- HfPtSe4 [P2/m, No. 10], +3% biaxial strain in the (100) plane: PBE+D3(BJ) d_max from Hf to its first coordination shell 2.696 Å, ε_⊥ (normal to the (100) plane) -3.043 %
- HfPtSi [Pnma, No. 62], +2% biaxial strain in the (001) plane: DFT (PBEsol) d_max from Hf to its first coordination shell 3.491 Å, ε_⊥ (normal to the (001) plane) -1.359 %
- HfZrO4 [C2/m], +0.5% biaxial strain in the (010) plane: DFT (PBE) d_max from Hf to its first coordination shell 2.218 Å, ε_⊥ (normal to the (010) plane) -0.452 %
- HfZr3O8 [Amm2], -1.5% biaxial strain in the (001) plane: DFT (PBE) d_max from Hf to its first coordination shell 2.052 Å, ε_⊥ (normal to the (001) plane) 0.701 %